Computed values

Na2B4O7 (I41cd) was studied in r2SCAN meta-GGA, where its ρ_calc equals 2.58 g/cm³, its energy relative to competing phases equals -3 meV per atom and its energy of cohesion equals 6.13 eV per atom. Measurements on Na2B4O7 (amorphous) find a density of 2.4 g/cm³.
Within r2SCAN meta-GGA, orthorhombic BaCoN (Pnma) is found to have a ρ_calc of 5.62 g/cm³, an energy relative to competing phases of -71 meV per atom and an energy of cohesion of 4.40 eV per atom.